We ran LAK on r2SCAN geometries on an In atom (neighbours O at 2.08, 2.16, 2.17, 2.20, 2.25 and 2.32 Å; nearest metal Ga at 2.97 Å; 4.4 Å from the defect) at an O vacancy holding two H (charge +1; as two H on metals; the missing O was bonded to 2 In, 1 Ga and 1 Zn; nearest metals Ga at 2.1 Å, In at 2.2 Å, Zn at 2.3 Å, In at 2.5 Å and Zn at 3.2 Å) in amorphous-phase InGaZnO4 (remark: a learned potential made the glass; the structure isn't a minimum in HSE06; the isotropic part lacks core polarization; this form is never the stable one in HSE06) and found that its a_iso(¹¹⁵In) is -39.7 MHz, its principal ¹¹⁵In hyperfine coupling constant of least magnitude is -26.1 MHz, its ¹¹⁵In HFCC (intermediate-magnitude principal component) is -45.8 MHz and its ¹¹⁵In hyperfine interaction along the principal axis of strongest coupling is -47.4 MHz.